DFT results

GGA-PBEsol run on lithium arsenide in P6₃/mmc, #194, at the lattice parameters of Li₃P finished: mean electron effective mass = 0.26 m_e